{"compound": "substitutional Ga on the Si site near the interface of Si3N4 on the polar faces of Al0.25Ga0.75N", "system": "2.8 Å into the amorphous Si3N4 from interface 2, the N face, (000-1), of Al0.25Ga0.75N against Si3N4, at a site bonded to 4 N", "method": "r2SCAN meta-GGA", "remark": "one site in one model; one charge is only metastable; not converged with the cell's size; the same calculation in HSE06 missed its lab check", "thermodynamic charge transition level ε(-1/-2) referenced to the Al0.25Ga0.75N valence band maximum [eV]": 4.37, "thermodynamic charge transition level ε(-1/-3) referenced to the Al0.25Ga0.75N valence band maximum [eV]": 3.98}